Computed values

intermetallic NaHg2 (Fd-3m, #227), keeping the NaAg2 lattice by WC (remark: doubtful) => density of electronic states g(E) within roughly 0.2 eV on either side of the Fermi level 0.299 states/eV per atom
bcc Au by revPBE => density of electronic states g(E) within roughly 0.2 eV on either side of the Fermi level 0.291 states/eV per atom, ⟨v_F⟩ 13.76 10⁵ m/s
CoAs2 (P21/c), +4.5% shear strain between [010] and [001] by PBE (remark: doubtful: the gap is so narrow that the bands may be crossed or inverted) => calculated E_gap 0.06 eV [measured: unstrained CoAs2 (P21/c): band gap 0.35 eV (thermal gap, approximate)]
FePd (P-6m2) by PW91 => magnetic moment 1.64 μ_B/atom [measured: FePd (disordered fcc, Fm-3m): saturation moment per atom 1.5 μB (298 K, atomically disordered)]
lanthanum ruthenium aluminum oxide (La2RuAlO6) (P4/mmm, #123), at 3 GPa by PBEsol (remark: doubtful) => magnetic moment 0.02 μ_B/atom
hafnium vanadium silicide (HfVSi4) (Amm2, #38), at 5 GPa by PBE => a 3.581 Å, b-axis lattice constant 3.534 Å, cell length c 13.54 Å, ρ 6.627 g/cm^3, mean nearest-neighbour distance 2.500 Å, minimum first-shell distance around V 2.554 Å
Ga4P2AsSb (Cm), +1.5% shear strain between [100] and [010] by PBEsol+D3(BJ) => calculated E_gap 0.20 eV
SrYCoO4 (I4mm) by vdW-DF-cx => density of electronic states g(E) within roughly 0.4 eV on either side of the Fermi level 0.228 states/eV per atom